Simulation summary

formula	space group	system	method	remark	electron affinity E_ea calculated with a semilocal XC functional [eV]	semilocal IP [eV]
orthorhombic K2PdTe2(011) slab	Immm	-	r2SCAN+rVV10	-	2.95	3.58
orthorhombic ZrSnTe4(010) slab	Cmc2_1	-	r2SCAN+rVV10	-	4.22	4.57
orthorhombic NdNb2O6F(110) slab	Imma	-	r2SCAN+rVV10	the crystal distorts in a learned potential; 4f levels left out	4.06	7.02
Ca3(BO3)As	P63/mmc	(10-12) surface	r2SCAN+rVV10	-	0.32	3.17